* low-density non-crystalline InGaZnO₄ (mass density 4.75 g/cm³), O atom (of those within 4 Å) whose 1s level changes most at an O vacancy holding one H (charge -1; with two electrons trapped on metals): DFT-r2SCAN (remark: such values missed their lab check; a learned potential made the glass; some sites may ionize in a larger cell; some sites aren't minima in HSE06; some sites include a lasting rearrangement of the glass; most sites are probably less stable than at charge +1) size of the quadrupole coupling C_Q of ¹⁷O (mean over the 6 sites where it's bonded to 1 In, 1 Ga and 1 Zn) 4.95 MHz